high-pressure orthorhombic FeP4(010) (10.1 Å thick film) was studied in HISS, where its ionization energy equals 5.1 eV.
Within DFT-PBEsol, KIrF6 (#166) is found to have an elastic stiffness coefficient c44 of 5.13 GPa, a ν_H of 0.340, a polycrystalline P-wave velocity of 2.322 km s⁻¹, a v_t (polycrystal) of 1.143 km s⁻¹ and a Debye characteristic temperature from elastic data of 153.6 K.
ordered Mg0.4Cd0.4Zn0.2S(100) (#44) (4.0 Å thick film) was studied in DFT-r2SCAN, where its electron affinity (EA) equals 3.3 eV.
Within DFT-HSE06, Hf2GaN (#194) is found to have a density of states within about 0.2 eV of the Fermi energy of 0.255 states/eV per atom.